DFT results

crystal & space group & case & theory & remark & result \\
\hline
ordered Mg$_{0.5}$Cd$_{0.5}$Te & Pmc2$_1$, #26 & Co$_{\mathrm{Mg}}$ center & r2SCAN+rVV10 with HSE06 band edges & - & ZPL position for hole capture by a center of charge -1 1.88 eV; E$_{rel}$ (h⁺ capture at q = -1) 0.19 eV; ⟨ħω⟩ (h⁺ capture, initial q = -1) 18 meV; lower bound on the Huang–Rhys factor S for hole capture in charge state -1 10.7; classical hole capture barrier from the configuration coordinate diagram (initial charge -1) 3.81 eV; vertical emission energy for radiative hole capture by the -1 state 1.69 eV \\
BaZnSnS$_4$ (barium zinc tin sulfide) & Fdd2, #43 & Sn$_{\mathrm{Zn}}$ center, Wyckoff site 16b, x = 0.11, y = 0.12, z = 0.75 & r2SCAN+rVV10 with HSE06 band edges & further charges may be stable & zero-phonon line energy E$_{ZPL}$ for capture of an electron by the defect with charge +1 1.83 eV; reorganization energy for electron capture by the q = +1 defect 0.79 eV; average vibrational quantum for electron capture by a centre of charge +1 28 meV; Huang–Rhys factor (lower bound) for electron capture in the +1 charge state 28.3; classical barrier for electron capture by multiphonon emission at a center of charge +1 0.34 eV; PL peak position for radiative electron capture by the +1 charge state 1.04 eV \\